Calculated properties

Compound  Space group  System  Method  Remark  Result
cubic Ge6 Ru7 Sc4  Im$\bar{3}$m  relaxed using the r2SCAN functional  r²SCAN + Boltzmann transport with a constant relaxation time  this method missed its lab check on Hall coefficients for a constant mean free path; the mean Hall coefficient's sign depends on the scattering that is assumed  ordinary Hall coefficient R$_0$ in the weak-field limit at 295 K (negative for electron-like carriers) -6.74 ×10⁻¹⁰ m³/C
monoclinic Cu8 Rb3 Se6  C2/m  r2SCAN-relaxed structure, b < c < a  HSE06 + Boltzmann transport with a constant relaxation time  the same calculation in r2SCAN missed its lab check on Hall coefficients for a constant mean free path; so anisotropic that a polycrystal's value can lie far from the mean; numerically unsure, as it hardly conducts in one direction  direction-averaged initial slope dρ_H/dB of the ordinary Hall resistivity at 295 K (negative if electron-like) 0.535 ×10⁻¹⁰ m³/C
rhombohedral Hg1 In1  R$\bar{3}$m  relaxed using the r2SCAN functional  r²SCAN + Boltzmann transport with a constant relaxation time  this method missed its lab check on Hall coefficients for a constant mean free path  ordinary low-field Hall coefficient R$_H$ for B ∥ a at 295 K (negative for electrons) -0.447 ×10⁻¹⁰ m³/C; low-field ordinary R$_H$ (295 K, H ∥ c) -0.331 ×10⁻¹⁰ m³/C; direction-averaged initial slope dρ_H/dB of the ordinary Hall resistivity at 295 K (negative if electron-like) -0.409 ×10⁻¹⁰ m³/C
Heusler ScCu$_2$Ga  Fm$\bar{3}$m  relaxed using the r2SCAN functional  r²SCAN with spin–orbit coupling + Boltzmann transport with a constant relaxation time  the same calculation in r2SCAN missed its lab check on Hall coefficients for a constant mean free path  ordinary Hall coefficient R$_0$ in the weak-field limit at 295 K (negative for electron-like carriers) 0.103 ×10⁻¹⁰ m³/C